Calculated properties

MgIrZnSi [P6_3mc] by DFT-r2SCAN -> Ir 5d orbital occupancy per atom 8.4, EF-referenced center of mass of the occupied Ir 5d partial DOS -3.36 eV, Zn 3d orbital occupancy per atom 10, EF-referenced center of mass of the occupied Zn 3d partial DOS -7.50 eV, Si 3p orbital occupancy per atom 3.3, EF-referenced center of mass of the occupied Si 3p partial DOS -4.05 eV
Sc6Sn2Ge [P-62m] by DFT-r2SCAN -> Ge 4s orbital occupancy per atom 1.4, EF-referenced center of mass of the occupied Ge 4s partial DOS -9.01 eV, Ge 4p orbital occupancy per atom 3.5, EF-referenced center of mass of the occupied Ge 4p partial DOS -2.74 eV
Sc2VC2 [C2/c] by DFT-r2SCAN -> Sc 3d orbital occupancy per atom 1.8, V 3d orbital occupancy per atom 3.7, EF-referenced center of mass of the occupied V 3d partial DOS -2.55 eV, C 2p orbital occupancy per atom 3.4, EF-referenced center of mass of the occupied C 2p partial DOS -3.06 eV
BaSrCa2Pt [P4/mmm] by DFT-r2SCAN -> Ba 5p orbital occupancy per atom 6.0, EF-referenced center of mass of the occupied Ba 5p partial DOS -13.95 eV, Pt 5d orbital occupancy per atom 9.6, EF-referenced center of mass of the occupied Pt 5d partial DOS -3.03 eV
Sr2Rh4Ge3Sb [P-4m2] by DFT-r2SCAN -> Rh 4d orbital occupancy per atom 8.5, EF-referenced center of mass of the occupied Rh 4d partial DOS -2.73 eV, Ge 4s orbital occupancy per atom 1.5, EF-referenced center of mass of the occupied Ge 4s partial DOS -9.08 eV, Ge 4p orbital occupancy per atom 2.9, EF-referenced center of mass of the occupied Ge 4p partial DOS -3.43 eV
W2Mo5 [C2/m] by DFT-r2SCAN -> W 5d orbital occupancy per atom 4.8, EF-referenced center of mass of the occupied W 5d partial DOS -3.11 eV, Mo 4d orbital occupancy per atom 5.2, EF-referenced center of mass of the occupied Mo 4d partial DOS -3.04 eV
LiInAs2O7 [C2] by DFT-r2SCAN -> As 4p orbital occupancy per atom 1.2, occupied As 4p band centre relative to the VBM -4.44 eV, O 2p orbital occupancy per atom 5.0, occupied O 2p band centre relative to the VBM -2.03 eV
Y2NiS [Cmcm] by DFT-r2SCAN -> Y 4d orbital occupancy per atom 2.1, EF-referenced center of mass of the occupied Y 4d partial DOS -2.70 eV, Ni 3d orbital occupancy per atom 8.9, EF-referenced center of mass of the occupied Ni 3d partial DOS -1.86 eV, S 3p orbital occupancy per atom 4.6, EF-referenced center of mass of the occupied S 3p partial DOS -5.26 eV
Pd9Bi2Sb [P4/mmm] by DFT-r2SCAN -> Pd 4d orbital occupancy per atom 9.4, EF-referenced center of mass of the occupied Pd 4d partial DOS -2.98 eV, Bi 6s orbital occupancy per atom 1.7, EF-referenced center of mass of the occupied Bi 6s partial DOS -11.52 eV, Bi 6p orbital occupancy per atom 3.0, EF-referenced center of mass of the occupied Bi 6p partial DOS -4.65 eV
Sr2Au6InGa [C2/m] by DFT-r2SCAN -> Ga 4s orbital occupancy per atom 1.4, EF-referenced center of mass of the occupied Ga 4s partial DOS -6.79 eV, Ga 4p orbital occupancy per atom 2.7, EF-referenced center of mass of the occupied Ga 4p partial DOS -3.34 eV
La2Au2Zn3 [C2/m] by DFT-r2SCAN -> Zn 3d orbital occupancy per atom 10, EF-referenced center of mass of the occupied Zn 3d partial DOS -7.46 eV
LaYRhCu [Amm2] by DFT-r2SCAN -> La 5d orbital occupancy per atom 2.3, EF-referenced center of mass of the occupied La 5d partial DOS -2.18 eV, La 4f orbital occupancy per atom 0.2, EF-referenced center of mass of the occupied La 4f partial DOS -1.80 eV, Y 4d orbital occupancy per atom 1.9, EF-referenced center of mass of the occupied Y 4d partial DOS -1.98 eV
CaAu2Zn4 [P4_2/mnm] by DFT-r2SCAN -> Au 5d orbital occupancy per atom 9.8, EF-referenced center of mass of the occupied Au 5d partial DOS -5.23 eV, Zn 3d orbital occupancy per atom 10, EF-referenced center of mass of the occupied Zn 3d partial DOS -7.72 eV
LiMg3Rh2 [P-3m1] by DFT-r2SCAN -> Rh 4d orbital occupancy per atom 9.0, EF-referenced center of mass of the occupied Rh 4d partial DOS -1.83 eV
RuSb2O6 [P4_2/mnm] by DFT-r2SCAN -> O 2p orbital occupancy per atom 4.9, EF-referenced center of mass of the occupied O 2p partial DOS -5.79 eV
K3TlBr6 [P2_1/c] by r²SCAN+rVV10 -> K 3p orbital occupancy per atom 6.0, occupied K 3p band centre relative to the VBM -11.65 eV, Tl 6s orbital occupancy per atom 1.1, occupied Tl 6s band centre relative to the VBM -5.21 eV, Tl 6p orbital occupancy per atom 1.4, Br 4p orbital occupancy per atom 5.5
Y3Mg2Pd2CuAl [Amm2] by DFT-r2SCAN -> Al 3p orbital occupancy per atom 2.7, EF-referenced center of mass of the occupied Al 3p partial DOS -2.43 eV
(H3O)CF3SO3 [P2_1/c] by r²SCAN+rVV10 -> C 2p orbital occupancy per atom 1.6, occupied C 2p band centre relative to the VBM -7.64 eV, H 1s orbital occupancy per atom 0.4, occupied H 1s band centre relative to the VBM -7.97 eV, S 3p orbital occupancy per atom 1.7, occupied S 3p band centre relative to the VBM -6.28 eV
Ba2Pd3PtSb4 [P-4m2] by DFT-r2SCAN -> Ba 5p orbital occupancy per atom 6.0, EF-referenced center of mass of the occupied Ba 5p partial DOS -13.50 eV, Pd 4d orbital occupancy per atom 9.4, EF-referenced center of mass of the occupied Pd 4d partial DOS -3.19 eV, Pt 5d orbital occupancy per atom 9.2, EF-referenced center of mass of the occupied Pt 5d partial DOS -3.17 eV
K3La2YO6 [C2/m] by DFT-r2SCAN -> K 3p orbital occupancy per atom 6.0, occupied K 3p band centre relative to the VBM -12.35 eV, La 5d orbital occupancy per atom 1.2, occupied La 5d band centre relative to the VBM -1.50 eV, La 4f orbital occupancy per atom 0.2, occupied La 4f band centre relative to the VBM -0.61 eV
Cs2SiTeSeS [C2/m] by r²SCAN+rVV10 -> Cs 5p orbital occupancy per atom 6.0, occupied Cs 5p band centre relative to the VBM -8.20 eV, Si 3p orbital occupancy per atom 2.3, Te 5s orbital occupancy per atom 1.8, occupied Te 5s band centre relative to the VBM -9.81 eV, Te 5p orbital occupancy per atom 4.8
SrGa2Sn2 [I4/mmm] by DFT-r2SCAN -> Sn 5p orbital occupancy per atom 2.7, EF-referenced center of mass of the occupied Sn 5p partial DOS -3.04 eV
cobalt tantalate (CoTa2O6) [P321] by r²SCAN+U -> Co 3d orbital occupancy per atom 7.2, occupied Co 3d band centre relative to the VBM -2.41 eV, Ta 5d orbital occupancy per atom 2.3, occupied Ta 5d band centre relative to the VBM -4.51 eV, O 2p orbital occupancy per atom 5.0, occupied O 2p band centre relative to the VBM -3.25 eV
Y2ZrCo2 [Immm] by DFT-r2SCAN -> Y 4d orbital occupancy per atom 2.1, EF-referenced center of mass of the occupied Y 4d partial DOS -1.76 eV, Zr 4d orbital occupancy per atom 3.2, EF-referenced center of mass of the occupied Zr 4d partial DOS -1.67 eV, Co 3d orbital occupancy per atom 7.9, EF-referenced center of mass of the occupied Co 3d partial DOS -1.83 eV
Mo2CuGa5 [P-4m2] by DFT-r2SCAN -> Ga 4p orbital occupancy per atom 2.1, EF-referenced center of mass of the occupied Ga 4p partial DOS -4.10 eV
cesium trifluoride (CsF3) [R-3m] by DFT-r2SCAN -> Cs 5p orbital occupancy per atom 5.9, occupied Cs 5p band centre relative to the VBM -4.01 eV, F 2p orbital occupancy per atom 5.3, occupied F 2p band centre relative to the VBM -1.42 eV
orthorhombic barium orthosilicate [Pnma] by DFT-r2SCAN -> Ba 5p orbital occupancy per atom 5.9, occupied Ba 5p band centre relative to the VBM -10.44 eV, Si 3p orbital occupancy per atom 0.9, occupied Si 3p band centre relative to the VBM -3.19 eV, O 2p orbital occupancy per atom 5.3, occupied O 2p band centre relative to the VBM -1.68 eV
La2SnP [Cmcm] by r²SCAN+rVV10 -> La 5d orbital occupancy per atom 2.1, La 4f orbital occupancy per atom 0.1, EF-referenced center of mass of the occupied La 4f partial DOS -1.84 eV, Sn 5s orbital occupancy per atom 1.3, EF-referenced center of mass of the occupied Sn 5s partial DOS -7.32 eV, Sn 5p orbital occupancy per atom 2.7
Ag4Sn2Te5 [R-3m] by r²SCAN+rVV10 -> Ag 4d orbital occupancy per atom 9.9, EF-referenced center of mass of the occupied Ag 4d partial DOS -4.28 eV, Sn 5s orbital occupancy per atom 1.8, EF-referenced center of mass of the occupied Sn 5s partial DOS -6.31 eV, Sn 5p orbital occupancy per atom 2.0, Te 5s orbital occupancy per atom 1.8
RbLiGa2Cl8 [R-3] by r²SCAN+rVV10 -> Rb 4p orbital occupancy per atom 6.0, occupied Rb 4p band centre relative to the VBM -8.34 eV, Ga 4s orbital occupancy per atom 0.9, occupied Ga 4s band centre relative to the VBM -7.40 eV, Ga 4p orbital occupancy per atom 1.5, Cl 3p orbital occupancy per atom 5.5
C28H30O2S2 [P-1] by r²SCAN+rVV10 -> C 2p orbital occupancy per atom 2.8, occupied C 2p band centre relative to the VBM -5.44 eV, H 1s orbital occupancy per atom 0.7, occupied H 1s band centre relative to the VBM -5.65 eV, O 2p orbital occupancy per atom 4.5, occupied O 2p band centre relative to the VBM -4.48 eV
RbTl2SbO4 [Cm] by DFT-r2SCAN -> Rb 4p orbital occupancy per atom 5.9, occupied Rb 4p band centre relative to the VBM -9.52 eV, Tl 6s orbital occupancy per atom 1.7, occupied Tl 6s band centre relative to the VBM -3.13 eV, Tl 6p orbital occupancy per atom 0.7, occupied Tl 6p band centre relative to the VBM -2.24 eV